{"compound": "K2MnTe2", "space_group": "Ibam", "method": "r²SCAN+rVV10", "K root mean square displacement (1D RMSD) at 298 K [Å]": 0.167, "Mn root mean square displacement (1D RMSD) at 298 K [Å]": 0.136, "Te root mean square displacement (1D RMSD) at 298 K [Å]": 0.148}
{"compound": "CN", "space_group": "Pnnm", "method": "r2SCAN", "C root mean square displacement (1D RMSD) at 298 K [Å]": 0.045, "N root mean square displacement (1D RMSD) at 298 K [Å]": 0.048}
{"compound": "ordered CaHf0.5Zr0.5O3", "space_group": "P21/c", "method": "r2SCAN", "Ca root mean square displacement (1D RMSD) at 298 K [Å]": 0.085, "Hf root mean square displacement (1D RMSD) at 298 K [Å]": 0.056, "Zr root mean square displacement (1D RMSD) at 298 K [Å]": 0.058, "O root mean square displacement (1D RMSD) at 298 K [Å]": 0.083}
{"compound": "pentalithium aluminate", "space_group": "Pmmn", "method": "r2SCAN", "Li root mean square displacement (1D RMSD) at 298 K [Å]": 0.103, "Al root mean square displacement (1D RMSD) at 298 K [Å]": 0.067, "O root mean square displacement (1D RMSD) at 298 K [Å]": 0.079}
{"compound": "Na2PdS2", "space_group": "Cmc21", "method": "r2SCAN", "Na root mean square displacement (1D RMSD) at 298 K [Å]": 0.142, "Pd root mean square displacement (1D RMSD) at 298 K [Å]": 0.092, "S root mean square displacement (1D RMSD) at 298 K [Å]": 0.107}
{"compound": "spinel CuCr2Te4", "method": "r²SCAN+rVV10", "Cu root mean square displacement (1D RMSD) at 298 K [Å]": 0.104, "Cr root mean square displacement (1D RMSD) at 298 K [Å]": 0.093, "Te root mean square displacement (1D RMSD) at 298 K [Å]": 0.093}
{"compound": "calcium ferrite (CaFe2O4)", "method": "r²SCAN+U", "Ca root mean square displacement (1D RMSD) at 298 K [Å]": 0.071, "Fe root mean square displacement (1D RMSD) at 298 K [Å]": 0.063, "O root mean square displacement (1D RMSD) at 298 K [Å]": 0.070}
{"compound": "AgCuPtO4", "space_group": "C2/m", "method": "r2SCAN", "Ag root mean square displacement (1D RMSD) at 298 K [Å]": 0.095, "Cu root mean square displacement (1D RMSD) at 298 K [Å]": 0.075, "Pt root mean square displacement (1D RMSD) at 298 K [Å]": 0.065, "O root mean square displacement (1D RMSD) at 298 K [Å]": 0.085}